Calculated properties

## interstitial C at the Σ27 35.4° asymmetric GB (1 -4 1)/(-11 -4 5) in fcc Ir, site ranked 2 of 148 from the most stable by a learned potential, 1.06 solute atoms per nm²
LAK + Landauer transport results
remark: the same calculation in r2SCAN missed its lab check on pure metals' clean boundaries
solute-induced increase in specific grain boundary resistance: 0.036 fΩ m²
resistance-area product: 0.686 fΩ m²
1 − T̄ for electrons incident from the (1 -4 1) grain (T̄ = mean transmission probability): 58.2 %
1 − T̄ for electrons incident from the (-11 -4 5) grain (T̄ = mean transmission probability): 57.5 %
area-normalized Landauer conductance: 0.8439 ×10¹⁵ S/m²

## fcc Rh Σ5(001) twist GB with W solute, substituting for Rh, 1.38 solute atoms per nm²
r²SCAN + Landauer transport results
remark: this method missed its lab check on pure metals' clean boundaries; may not be converged
solute-induced increase in specific grain boundary resistance: 0.041 fΩ m²
resistance-area product: 0.439 fΩ m²
R̄: 51.1 %
area-normalized Landauer conductance: 1.164 ×10¹⁵ S/m²

## Sn-doped Σ5 (310)[001] symmetric tilt grain boundary in bcc W, substituting for W, 3.15 solute atoms per nm²
PBEsol + Landauer transport results
remark: the same calculation in r2SCAN missed its lab check on pure metals' clean boundaries; may not be converged
solute-induced increase in specific grain boundary resistance: 0.59 fΩ m²
resistance-area product: 1.61 fΩ m²
R̄: 60.6 %
area-normalized Landauer conductance: 0.3754 ×10¹⁵ S/m²